Computed values

[r2SCAN on HSE06 geometries] Si (silicon), complex formed by a substitutional gold atom and manganese in an interstitial position, charge +1, spin 3/2, about C3v symmetry, nucleus: Mn with 9 Si at 2.51 to 2.77 Å and 1 Au at 2.57 Å, part of the defect and with the most spin (remark: not checked against measurements; may be spin-contaminated; sensitive to the k-mesh): ⁵⁵Mn NQCC (eQV_zz/h) = -30.7 MHz